PET-OMat-S (machine-learned potential) run on Zn5CdS3Se3 (space group P3m1, No. 156) finished: ΔEf = -0.72 eV atom⁻¹
SevenNet-l3i5 (machine-learned potential) run on Al2AgAu2La (space group P-3m1, No. 164) finished: ΔEf = -0.57 eV atom⁻¹
HSE06 run on W2MoTa (space group Fm-3m, No. 225) finished: ΔEf = -0.07 eV atom⁻¹
r2SCAN run on ordered MgSe0.75Te0.25 (space group Cm, No. 8) finished: ΔEf = -1.35 eV atom⁻¹
PET-OMat-S (machine-learned potential) run on GaIn2P2Sb (space group Cm, No. 8) finished: ΔEf = -0.19 eV atom⁻¹
HSE06 run on InAu3 (space group P63/mmc, No. 194) (remark: doubtful: it includes the strain energy of another functional's geometry) finished: ΔEf = -0.14 eV atom⁻¹
LDA run on Cu2LaBaAs2 (space group P-3m1, No. 164) finished: ΔEf = -0.87 eV atom⁻¹
PBEsol run on Sr2PbSnO (space group P4/mmm) finished: ΔEf = -1.24 eV atom⁻¹